First-principles data

Q: What does r²SCAN give for CsCa(CO3)F (P-62m)?
A: The centroid of the Cs-projected phonon DOS is 76 cm^-1, the centroid of the Ca-projected phonon DOS is 220 cm^-1, the centroid of the C-projected phonon DOS is 1004 cm^-1, the centroid of the O-projected phonon DOS is 481 cm^-1 and the centroid of the F-projected phonon DOS is 207 cm^-1.

Q: What does r²SCAN give for NbTa9O25 (I-4, #82)?
A: The average LO phonon energy is 75 meV.

Q: What does r²SCAN give for GePO4F (Pnma, #62)?
A: The electron polaron coupling constant α is 2.20, the stabilisation energy of the electron polaron is 173 meV, the polaronic electron mass is 0.77 m0 and the average LO phonon energy is 76 meV.

Q: What does r2SCAN+rVV10 give for Sr3As2 (Pnma, #62)?
A: The specific heat capacity at constant volume cV (T = 298 K) is 0.294 J/(g K).

Q: What does r2SCAN+SOC give for Pt3Zn2O8 (C2/m, #12)?
A: The thermoelectric power of the undoped crystal at 900 K is -506 μV K⁻¹.

Task: estimate the r2SCAN+SOC result for HgAg2SiSe2S2 (Fmm2, #42) (remark: The undoped crystal's own electrons and holes change the coefficient by 10 μV/K or more up to 10¹⁸ per cm³ at 600 K and up to 10¹⁹ at 900 K, and the second set's often at heavier doping and lower temperature too. Those values, of which some even have their sign reversed, hang on the gap, and on giving electrons and holes the same relaxation time. r2SCAN usually makes a gap too narrow. HSE06 gives these bands a gap of 1.08 eV).
Answer: intrinsic c-axis thermopower at room temperature -771 μV K⁻¹, intrinsic c-axis thermopower at 600 K -416 μV K⁻¹ and intrinsic c-axis thermopower at 900 K -286 μV K⁻¹

Q: What does HSE06+SOC give for mobile electrons in full-Heusler TiRu2Si?
A: The max. power factor/τ (Seebeck magnitude ≥ 100 μV/K, T = 600 K) is 22 ×10¹⁰ W/(m K² s).

Q: What does r²SCAN give for Al4CO4 (Cmc21, #36)?
A: The static εr is 5.9.